Calculated properties

Formula; Space group; System; Functional; Remark; Result
Ge single adatom on wurtzite-structure ZnO (101̄0), no adsorbates; -; -; transition-state theory on HSE06//r2SCAN+rVV10 with r2SCAN+rVV10's prefactor; "the same calculation in r2SCAN+rVV10 missed its lab check on barriers; the adatom is metastable, as it's lower once it enters or rearranges the surface; the prefactor is assumed, and may be tenfold off"; "hop frequency per pathway in the easiest direction at 25 °C 1.1e+08 s⁻¹; hop frequency per pathway in the easiest direction at 100 °C 7.8e+08 s⁻¹; hop frequency per pathway in the easiest direction at 250 °C 7.4e+09 s⁻¹; hop frequency per pathway in the easiest direction at 400 °C 2.6e+10 s⁻¹"
TiSi; Pnma; antisite disorder, long-range order parameter 0.50, where 1 is ordered and 0 random, begun with parallel moments; DFT-PBEsol; "the lattice partly rebuilt itself on relaxing; a cell changed shape, which a film might not allow; relaxed without spin"; "typical nearest-neighbour Si–Si separation 2.44 Å; typical distance d(Si–Ti) to the closest Ti atom 2.52 Å; typical nearest-neighbour Ti–Ti separation 2.79 Å"
4H-carborundum; -; Fᵢ–Cl_C pair, 4H polytype, charge +1, spin 1/2, on the hexagonal site of C, about C1 symmetry, nucleus: C with 4 Si at 1.86 to 1.90 Å, 4.38 Å from the atom with the most spin; DD-PBE0 on HSE06 geometries; -; "¹³C isotropic hyperfine parameter a_iso 30.8 MHz; axial component b of the carbon-13 hyperfine tensor (A∥ = a + 2b) 0.94 MHz; net spin within the atom's Voronoi cell 0.013 electrons"
the aqueous cleavage of the Ge-O bond of GeH(SiH3)2-OH (a cluster model of SiGe) by HCl; -; 3 further explicit waters, etchant at 1 mol/L, its parts already together, an alternative to the lowest path found, direct path with no adduct; ωB97M-V/C-PCM//B3LYP-D4; this method missed its lab check; largest free energy barrier at 25 °C measured from the reactants or any preceding minimum 27.6 kJ mol⁻¹
Mg diffusion along the coincidence interface of Cu(111) with Ti-terminated TiN(111); -; matched at 4:3 surface cells, rotated by 30°, TiN strained by -2.4% and -2.4%; DFT-r2SCAN; "this method missed its lab check; an idealized interface"; "Q ∥ [1̄01] (incl. any defect formation) 1.47 eV; Q ∥ [12̄1] (incl. any defect formation) 1.47 eV; minimum activation energy over directions, referenced to bulk diffusion -0.32 eV; minimum Qgb plus segregation energy, relative to lattice diffusion -0.33 eV"
monoclinic hafnium dioxide; P2₁/c; Si_Hf–Nb_Hf pair, M_tot = 1 μ_B at q = +2, M_tot = 0 μ_B at q = +1; DD-r2SCAN; "the same atoms are lower as another defect; the host also self-traps holes; such values missed their lab check"; vertical absorption energy for exciting a valence band electron to the defect at charge +2 2.44 eV
wurtzite AlN; P63mc; B on Al's site next to Y on Al's site, charge +1, spin 1/2, about Cs symmetry, nucleus: N with 1 B at 1.46 Å, 2 Al at 1.91 to 1.92 Å and 1 Y at 2.22 Å, 3.31 Å from the atom with the most spin; r2SCAN on HSE06 geometries; in a test radical the isotropic part was over 25% off the all-electron value; "isotropic hyperfine parameter A_iso of ¹⁴N 1.37 MHz; ¹⁴N anisotropic hyperfine constant b (A∥ = a + 2b) 1.35 MHz"
copper (Cu); Fm3̄m; Ni_Cu–F_Cu defect pair, 108-site supercell, pair separation 2.07 Å, lattice-site separation 2.53 Å, 4 common host neighbors; PBEsol on rescaled r2SCAN geometries; the same calculation in r2SCAN missed its lab check on indium's pairs in Cu and Ag; binding energy (positive for attraction) -0.121 eV
non-crystalline In–Ga–Zn oxide with [In]:[Ga]:[Zn] = 2:3:1; -; "O atom (bonded to 3 In and 1 Ga; 3.65 Å from the defect) at interstitial H (charge -1; as a hydroxyl; nearest metals Ga at 2.3 Å, Ga at 2.3 Å, Ga at 2.7 Å, In at 2.8 Å and In at 2.9 Å)"; DFT-r2SCAN; "not checked against measurements; a learned potential made the glass; metals trap two of the electrons, and in HSE06 such forms are almost never as stable as charge +1; without the cell's charged background, about 0.2 eV higher per unit of positive charge; with the core hole its sign may differ"; "initial-state O 1s core-level binding energy shift relative to the O average in the defect-free film 0.14 eV; ΔEB(O 1s, initial state) with respect to the same site in the defect-free cell -0.13 eV"
InGaZnO₄ in the amorphous phase; -; "O atom (neighbours Ga at 1.79 Å (which has 3 O), Zn at 1.93 Å (4 O), Zn at 2.08 Å (3 O); 2.2 Å from the defect) at an O vacancy holding one H (charge 0; as H on metal; the missing O was bonded to 2 Ga and 2 Zn; nearest metals Zn at 1.7 Å, Zn at 2.0 Å, Ga at 2.2 Å, Ga at 2.4 Å and Zn at 3.4 Å)"; LAK on r2SCAN geometries; "a learned potential made the glass; this form is never the stable one in HSE06"; "atomic s spin population ρs in the PAW sphere 0.005 electrons; p spin population ρp inside the atom's PAW sphere 0.083 electrons"
gas-phase insertion TaH3Cp2 + SiH2 → TaH2(SiH3)Cp2; -; -; transition-state theory with Eckart tunneling on ωB97M-V//ωB97X-D3(BJ); "this method missed its lab check on rates; in ωB97M-V at 300 °C it's limited by collisions, so only an upper bound; overstated, as the saddle lies below the reactants; may be far slower at low pressure"; "log10 of the fraction of collisions leading to reaction at 100 °C (high-pressure limit) 0.0; log10 of the fraction of collisions leading to reaction at 200 °C (high-pressure limit) 0.0; log10 of the fraction of collisions leading to reaction at 300 °C (high-pressure limit) 0.0; log10 of the fraction of collisions leading to reaction at 400 °C (high-pressure limit) 0.0"
aqueous reaction of H₂SO₅ with Ge(GeH₃)₃-GeH₃ (a model cluster for germanium) that oxidizes the Ge–Ge bond; -; 3 extra waters included explicitly, relative to the preassociated etchant at 1 M, single-step oxidation path; r2SCAN-D4/SMD//B3LYP-D4; this method missed its lab check; "ΔG of the reactant complex vs. separated reactants (25 °C) 29.6 kJ mol⁻¹; relative Gibbs energy of the TS referenced to separated reactants (2 Ge-O bonds formed, Ge-Ge bond broken, O-O bond broken, 2 H transferred, 25 °C) 95.8 kJ mol⁻¹; G_rel of the product complex (25 °C, reference: infinitely separated reactants) -330.4 kJ mol⁻¹"
V_N–H pair near the SiO₂/GaN heterointerface on the polar faces; -; in the GaN, 3.9 Å away from interface 1 with SiO₂, gallium face (0001); DFT-r2SCAN; "one site in one model; the passivant doesn't stay bonded at the defect; not checked against measurements"; "Eb,H (positive if bound) w.r.t. interstitial H 4.8 Å into GaN at EF = EV(GaN) 0.90 eV; binding energy (positive if bound) relative to interstitial H 4.8 Å into the GaN, Fermi level at mid-gap of GaN 0.90 eV"
bare monoclinic WO3(001); -; reaction N2H4 → NHNH2* + H* (dissociative adsorption), 1.08 nm² cell; HSE06-D3(BJ)//r2SCAN+rVV10; "r2SCAN+rVV10 missed its lab check on barriers; charge probably enters the slab's conduction band, so it's sensitive to the k-mesh and method; its electronic state is in doubt"; "barrier height referenced to the adsorbed state 1.16 eV; transition-state energy relative to the separated reactants -0.32 eV; energy barrier of the reverse step 0.02 eV; overall activation energy, largest rise from any state to a later one 1.16 eV"
beryllium telluride (BeTe); F4̄3m; pure shear stress on the (111) plane in the [1̄1̄2] direction; RPBE; not checked against measurements; critical engineering shear strain at the stress peak 29 %
aqueous-phase conversion of [Sc(C₄H₄O₆)(H₂O)₄]⁺ to [Sc(C₄H₃O₆)(H₂O)₄] with release of H⁺; -; ligand, in any protonation state: L-tartrate; ωB97M-V/C-PCM//B3LYP-D4 with no outer waters and a literature proton hydration energy; the same calculation in ωB97M-V/SMD missed its lab check; dissociation constant (pKa, 25 °C) 0.6
regular germanium-germanium bond with extra hydrogen close to the interface between GeO₂ and Ge(001) (model 2); -; located in Ge, interface 1 at a distance of 0.0 Å; DFT-HSE06; "one site in one model; one charge is only metastable; the passivant doesn't stay bonded at the defect; this method missed its lab check"; "+1/0 trap level above the germanium valence band edge 1.74 eV; +1/-1 trap level above the germanium valence band edge 0.93 eV"
atomic O on the Si-terminated hexagonal MoSi2(10-11) surface; -; 1.4 O/nm², most stable site; rev-vdW-DF2; -; "lowest of the three vibrational frequencies of O (host atoms fixed) 219 cm^-1; vibrational wavenumber of O in the frozen host (intermediate mode of three) 482 cm^-1; highest of the three O normal-mode frequencies in a rigid host 616 cm^-1"
TaI₅···CH₃CH₂OH precursor complex on the gas-phase protolysis pathway to Ta(CH₃CH₂O)I₄ + HI; -; in the singlet electronic state; PW6B95-D3(BJ)//ωB97X-D3(BJ); not checked against measurements; H_rel (298 K, separated reactants as zero) -79.8 kJ mol⁻¹
amorphous gallium-zinc oxide (2:1 Ga:Zn); -; "O atom (bonded to 2 Ga and 1 Zn; 3.94 Å from the defect) at interstitial H (charge -1; as H on metal; nearest metals Ga at 1.6 Å, Ga at 3.3 Å, Ga at 3.4 Å, Ga at 3.5 Å and Ga at 3.5 Å)"; LAK on r2SCAN geometries; "such values missed their lab check; a learned potential made the glass; usually not the lowest form at this charge"; nuclear quadrupole coupling constant C_Q of ¹⁷O 5.35 MHz
reaction Ru(cymene)(chd)* → Ru(cyclo[CH2CHCHCHCHCH])(cymene)* + H* on Ru(0001) precovered with 7.5 O per nm²; -; 1.59 nm² cell, chd: 1,3-cyclohexadiene, cymene: p-cymene; RPBE//rev-vdW-DF2; any barrier to entering the layer is left out; apparent activation energy relative to the gas-phase reactant 1.41 eV
non-crystalline In–Ga–Zn oxide with [In]:[Ga]:[Zn] = 3:1:1; -; "O atom (bonded to 2 In and 1 Zn; 3.30 Å from the defect) at interstitial H (charge -1; as H on metal; nearest metals In at 1.8 Å, In at 1.9 Å, In at 3.1 Å, In at 3.3 Å and Ga at 3.4 Å)"; HSE06 on r2SCAN geometries; "such values missed their lab check; a learned potential made the glass; usually not the lowest form at this charge"; nuclear quadrupole coupling constant C_Q of ¹⁷O 3.52 MHz
the reaction 106/5 CuAl(s) + Cu(acac)2(g) → 37/15 Cu9Al4(s) + 4/3 Al2O3(s) + 13/6 Al4C3(s) + 7/2 CH4(g); -; acac: acetylacetonate; rev-vdW-DF2; this method missed its lab check, putting depositions too far uphill; "reaction energy (electronic) -17.23 eV; reaction free energy ΔG(T = 200 °C, pi = 1 bar for each gas) -18.26 eV; reaction free energy ΔG(T = 300 °C, pi = 1 bar for each gas) -18.37 eV; reaction free energy ΔG(T = 400 °C, pi = 1 bar for each gas) -18.51 eV"
amorphous In-Ga oxide (In:Ga = 1:2); -; "O atom (bonded to 2 In and 1 Ga; 2.78 Å from the defect) at an O vacancy holding one H (charge -1; as H on metal; the missing O was bonded to 2 In and 1 Ga; nearest metals Ga at 1.6 Å, In at 2.4 Å, In at 2.5 Å, Ga at 3.2 Å and Ga at 3.4 Å)"; HSE06 on r2SCAN geometries; "such values missed their lab check; a learned potential made the glass; metals trap two of the electrons, and in HSE06 such forms are almost never as stable as charge +1; includes a lasting rearrangement of the glass"; nuclear quadrupole coupling constant C_Q of ¹⁷O 5.66 MHz
tantalum trialuminide (TaAl₃); I4/mmm; D022 structure, [111] tensile loading, all other stress components relaxed to zero; DFT-r2SCAN; past the first instability in r2SCAN; energy relative to the unstrained structure at 30% tensile strain 514.0 meV atom⁻¹
elementary step HCHO* → CH₂* + O* on Cl-covered Mo(110) with 8.9 preadsorbed Cl atoms per nm²; -; slab area 1.12 × 10⁻¹⁴ cm² per cell; harmonic transition-state theory on r2SCAN+rVV10//rev-vdW-DF2; "the same calculation in rev-vdW-DF2 missed its lab check on clean surfaces' barriers; the layer rearranges into a higher form than its reference, and a lower one may exist"; "log10 of the forward rate constant in s⁻¹ at 200 °C 7.2; log10 of the forward rate constant in s⁻¹ at 300 °C 8.2; log10 of the forward rate constant in s⁻¹ at 400 °C 9.0; 300 °C reverse rate constant per site at unit coverages, log10(k/s⁻¹) -7.0"
amorphous gallium-zinc oxide (5:1 Ga:Zn); -; "O atom (bonded to 2 Ga and 1 Zn; 3.36 Å from the defect) at an O vacancy holding one H (charge -1; as H on metal; the missing O was bonded to 3 Ga; nearest metals Ga at 1.6 Å, Ga at 2.1 Å, Ga at 2.2 Å, Zn at 3.2 Å and Ga at 3.6 Å)"; DFT-r2SCAN; "not checked against measurements; a learned potential made the glass; metals trap two of the electrons; without the cell's charged background, about 0.2 eV higher per unit of positive charge; with the core hole its sign may differ"; "initial-state O 1s core-level binding energy shift relative to the O average in the defect-free film -0.35 eV; ΔEB(O 1s, initial state) with respect to the same site in the defect-free cell -0.32 eV"
gas-phase dissociative electron attachment e⁻ + Cu(OH)(iPr-amd) → Cu(iPr-amd) + OH⁻; -; iPr-amd: N,N'-diisopropylacetamidinato; B2GP-PLYP-D3(BJ)//ωB97X-D3(BJ); not checked against measurements; thermochemical threshold at 0 K 0.87 eV
amorphous Al₂O₃ with a surface OH density of 7.2 nm⁻²; -; "band of the bend of OH bonded to two Al (the highest in wavenumber of 3 such; 2 modes per cell) at the reacting site before the step O-H* + HfCl4 → O-HfCl3* + HCl, computational cell 1.1 nm² in area"; rev-vdW-DF2; "such values missed their lab check in r2SCAN+rVV10; one small patch, and a learned potential made the glass; other bonds also changed, which the equation doesn't show"; intensity-weighted mean harmonic frequency 1066 cm^-1
bare Ta(110); -; "O atom (in C5H12AlO; bonded to C and Al, and to 2 Ta of the surface) of reacted AlMe2(OiPr) (split into C5H12AlO (on Ta) and H (on Ta)), coverage 0.81 per nm²"; r2SCAN on r2SCAN+rVV10 geometries; other products may be lower; "Bader atomic charge q(O) in the electronic ground state -1.37 e; Bader charge of O with the core hole (hole charge included) -0.85 e; extra electrons in the adsorbate's Bader volumes with the core hole relative to the ground state (overestimate of charge transfer) 0.60"
substitution step from [MoO₂(C₂O₄)(H₂O)₂] + C₂H₂O₄ to [MoO₂(C₂HO₄)₂(H₂O)] + H₂O in water; -; ligand, in any protonation state: oxalate; r2SCAN-D4/SMD//B3LYP-D4 with no outer waters; not checked against measurements, and ωB97M-V/SMD's mean absolute error on binding constants is 9.3 log units; log K value for the reaction at 25 °C -1.5
H-covered AlN(0001)-2×2 with N adatoms; -; neutral B atom on Al's site, 1.00 nm² cell; rev-vdW-DF2//r2SCAN+rVV10; "r2SCAN+rVV10 missed its lab check; includes a rearrangement of the surface; the dopant has lost some of that site's bonds"; "segregation energy from the fifth atomic layer to an adatom-bearing site in the top atomic layer (negative if favorable) 0.07 eV; segregation energy from the fifth to the third atomic layer (negative if favorable) -0.30 eV"